Compound; Method; Remark; Substitution energy (Cl taken from gaseous HCl minus ½ H2, Si returned to solid Si) [eV]; Segregation energy (from the like site 3.8 Å deep, negative if this site is favored) [eV]
Cl in place of one Si atom 1.9 Å below the Co/Si-terminated CoSi2(110) surface; RPBE on rescaled rev-vdW-DF2 geometries; the same calculation in rev-vdW-DF2 missed its lab check on pure metals; 4.00; 0.35